First-principles data

Compound; Symmetry; Method; Remark; Mixing energy relative to HfIrCoAl and HfIrCoIn in the F4̄3m structure [meV atom⁻¹]
Hf₃Ir₃Co₃AlIn₂; Imm2; r²SCAN+rVV10; doubtful: it includes the strain energy of another functional's geometry; 0.646